## W₃TaS₈ (No. 44), S-site P (PS) (site 4 of 4), 1 out of 16
HSE06+D3(BJ) results
remark: doubtful: it includes the strain energy of another functional's geometry
substitutional energy: 2.26 eV

## Zn₃Pt₂La (No. 191), Zn-site Ag (AgZn), 1 out of 18
DFT-LDA results
remark: doubtful: it includes the strain energy of another functional's geometry
substitutional energy: 0.48 eV

## PtSr₂NSb (No. 123), Sr-site Ca (CaSr), 1 out of 12
HSE06 hybrid DFT results
substitutional energy: 0.05 eV

## Heusler Ni₂LiGe, Ni-site Cu (CuNi), 1 out of 16
MACE-MPA-0 (machine-learned potential) results
substitutional energy: 0.45 eV

## AuPd₅As (No. 123), Pd-site In (InPd) (11-fold site), 1 out of 20
SevenNet-0 (machine-learned potential) results
substitutional energy: -0.38 eV

## ZnTe (zinc telluride) (No. 181), Zn-site C (CZn), 1 out of 12
DFT (PBEsol) results
substitutional energy: 5.23 eV

## α-lithium iridate (No. 12), Ir-site Rh (RhIr), 1 out of 6
r²SCAN+D3(BJ)-ATM results
substitutional energy: -0.22 eV

## Zn₂PtCo (No. 225), Zn-site Cu (CuZn), 1 out of 16
DFT (PBEsol) results
substitutional energy: 0.74 eV

## HgSrO₂ (No. 166), Hg-site Bi (BiHg), 1 out of 7
HSE06 hybrid DFT results
remark: doubtful: it includes the strain energy of another functional's geometry
substitutional energy: 0.42 eV

## PdTa₂Se₆ (No. 12), Se-site Bi (BiSe) (site 2 of 3), 1 out of 18
DFT-LDA results
remark: doubtful: it includes the strain energy of another functional's geometry
substitutional energy: 1.76 eV

## Co₃Ti₂Si (No. 194), Ti-site Mn (MnTi), 1 out of 12
SevenNet-l3i5 (machine-learned potential) results
substitutional energy: 1.10 eV

## SnCdPSb (No. 24), Sn-site Fe (FeSn), 1 out of 8
rMS-RPBEl results
remark: doubtful: it includes the strain energy of another functional's geometry
substitutional energy: 1.19 eV

## VMgO₃ (No. 63), vanadium-site Al (Al_V), 1 out of 8
r²SCAN+rVV10 results
remark: doubtful: the cell's symmetry or starting geometry may have kept it from a lower structure
substitutional energy: 0.08 eV

## HgAg₂GeSTe₃ (No. 8), S-site Br (BrS), 1 out of 4
SevenNet-l3i5 (machine-learned potential) results
substitutional energy: -0.33 eV

## Pd₂B (No. 58), Pd-site Cu (CuPd), 1 out of 16
r2SCAN meta-GGA results
substitutional energy: 1.07 eV

## AlGa₂ScN₄ (No. 38), N-site Se (SeN) (next to 1 Al, 2 Ga and 1 Sc), 1 out of 16
vdW-DF-cx results
remark: doubtful: it includes the strain energy of another functional's geometry
substitutional energy: 3.33 eV

## L12 Cu₃Pt, Pt-site Cr (CrPt), 1 out of 8
AM05 results
remark: doubtful: it includes the strain energy of another functional's geometry
substitutional energy: 1.58 eV

## Si₂GeSn (No. 156), Sn-site Sb (SbSn) (next to 3 Ge and 1 Si), 1 out of 12
MS1 results
remark: doubtful: it includes the strain energy of another functional's geometry
substitutional energy: 0.62 eV

## T′-phase lanthanum cuprate, Cu-site Sc (ScCu), 1 out of 5
r2SCAN meta-GGA results
substitutional energy: -5.58 eV

## In5Te2Se2S (R3m), P substituting for S, 1 in 4
DFT-LDA results
remark: doubtful: it includes the strain energy of another functional's geometry
substitutional energy: 0.71 eV

## Cd₄Mg₂Se₅Te (No. 1), Se-site As (AsSe) (site 5 of 5), 1 out of 20
MACE-MPA-0 (machine-learned potential) results
substitutional energy: 1.38 eV

## Mo₅VTi₂ (No. 139), vanadium-site Ta (Ta_V), 1 out of 4
PET-OMat-S (machine-learned potential) results
substitutional energy: -0.19 eV

## Ag₂BeSiS₄ (No. 82), Si-site Ge (GeSi), 1 out of 5
PET-OMAD-S (machine-learned potential) results
substitutional energy: 0.94 eV

## hcp Ru (P63/mmc), Ta substituting for Ru, 1 in 36
HSE06 hybrid DFT results
substitutional energy: -0.98 eV

## Bi₃AuCa₄ (No. 123), Au-site Ag (AgAu), 1 out of 4
optB88-vdW results
remark: doubtful: it includes the strain energy of another functional's geometry
substitutional energy: 0.93 eV

## VAg₃SSe₃ (No. 160), S-site P (P_S), 1 out of 4
r2SCAN meta-GGA results
remark: doubtful
substitutional energy: 1.46 eV

## hexagonal gallium(III) sulfide, Ga-site Te (TeGa) (site 1 of 2), 1 out of 12
r2SCAN meta-GGA results
substitutional energy: 3.37 eV

## Bi₂SnZn (No. 122), Sn-site In (InSn), 1 out of 8
DFT-LDA results
remark: doubtful: it includes the strain energy of another functional's geometry
substitutional energy: -0.10 eV

## LiRaAgAs2 (I-4m2), Pb substituting for As, 1 in 10
SOGGA11 results
substitutional energy: 1.05 eV

## Pd5Cu2Sb (Fmmm), Ni substituting for Cu, 1 in 8
DFT (PBEsol) results
substitutional energy: 0.62 eV

## Cu₃YSe₃ (No. 148), Cu-site Mg (MgCu), 1 out of 12
PET-OMat-S (machine-learned potential) results
substitutional energy: -0.79 eV

## Fe₃Al (triiron aluminide) (No. 225), Al-site Hf (HfAl), 1 out of 8
r²SCAN+rVV10 results
substitutional energy: 0.61 eV